Calculated properties

formula & space group & method & remark & energy of mixing from ScNb8 and ScTa8 in the I4/mmm structure [meV/atom] \\
\hline
ScTa₃Nb₅ & Imm2 & r²SCAN-L & doubtful: it includes the strain energy of another functional's geometry & 1.258 \\